First-principles data

Pd2HfMg2 [Cmmm]
functional: r2SCAN
nearest neighbours (Hf–Pd): 2.79 Å
nearest neighbours (Mg–Pd): 2.83 Å

BiSn4Te2Se [P2/m]
functional: r2SCAN+rVV10
nearest neighbours (Sn–Se): 3.03 Å
nearest neighbours (Bi–Sn): 3.08 Å
nearest neighbours (Sn–Te): 3.13 Å

PtPdLaSi [P4/nmm]
functional: r2SCAN
nearest neighbours (Pt–Si): 2.40 Å
nearest neighbours (Pd–Si): 2.44 Å
nearest neighbours (La–Pt): 3.05 Å

Sr2Pt2Cu [Immm]
functional: r2SCAN
nearest neighbours (Pt–Cu): 2.61 Å
nearest neighbours (Sr–Pt): 3.14 Å

Hf2YCa3As6 [C2/m]
functional: r2SCAN
nearest neighbours (Hf–As): 2.74 Å
nearest neighbours (Y–As): 2.86 Å
nearest neighbours (Ca–As): 2.90 Å

La2Mg4NiIr [Amm2]
functional: r2SCAN
nearest neighbours (Mg–Ni): 2.74 Å
nearest neighbours (Mg–Ir): 2.75 Å
nearest neighbours (La–Ni): 2.94 Å
nearest neighbours (La–Ir): 2.97 Å

AuPd6Mn [P4/mmm]
functional: r2SCAN
nearest neighbours (Mn–Pd): 2.75 Å
nearest neighbours (Pd–Pd): 2.75 Å
nearest neighbours (Pd–Au): 2.77 Å

AlPd2La5 [I4/mcm]
functional: r2SCAN
nearest neighbours (Pd–Pd): 3.01 Å
nearest neighbours (La–Pd): 3.12 Å
nearest neighbours (La–Al): 3.41 Å